| crystal | symmetry | case | observed | theory | remark | result |
|---|---|---|---|---|---|---|
| 21R-silicon carbide | R3m | (0001) biaxial strain, ε = -1.6% | unstrained SiC (21R, R3m): band gap = 2.86 eV (exciton energy gap, at 4.2 or 6 K) | vdW-DF-C09 | - | calculated band gap 1.7 eV |
| SbBN2 | P-6m2 | - | - | SevenNet-l3i5 (machine-learned potential) | doubtful: it includes the strain energy of another functional's geometry | formation enthalpy 1.0 eV per atom |
| ReMo2WSe8 | P-6m2, no. 187 | (0001) biaxial strain, ε = +2% | - | LDA | doubtful: the average over energy may be far from the value at the Fermi level itself, and can even change the other way | electronic density of states near the Fermi level (within about 0.4 eV) 0.268 states/eV per atom |
| hexagonal germanium carbide | P6<sub>3</sub>/mmc | - | - | rev-vdW-DF2 | - | crystallographic density D<sub>x</sub> 4.327 g cm⁻³; mean NN distance 1.867 Å; lattice parameter a 3.234 Å; lattice parameter c 7.175 Å; average nearest-neighbor distance at the 3-coordinate Ge site 1.867 Å |
| kieserite-type FeH<sub>2</sub>O<sub>5</sub>S | - | - | - | PBEsol | not the ground state | highest spin moment of any atom 3.503 μ_B |
| cubic Hf<sub>2</sub>Ni | Fm-3m | - | - | PBE | without LO-TO splitting | highest Γ-point phonon frequency 189 cm^-1 |
| BaSrTi2O6 | Cm | - | - | PBE | - | minimum first-shell distance around Sr 2.678 Å; distance from Sr to its farthest first-shell neighbor 2.988 Å |
| tetragonal VW | I4<sub>1</sub>/amd | (001) biaxial strain, ε = -1.5% | - | PET-MAD-S 1.6 (machine-learned potential) | - | elastic strain energy 6.895 meV per atom; half-trace of the in-plane stress tensor (compression negative) -5.100 GPa |